Computed values

Formula; Space group; Method; B_0 [GPa]
LaCsTe2; R3m, No. 160; GGA-PBEsol; 26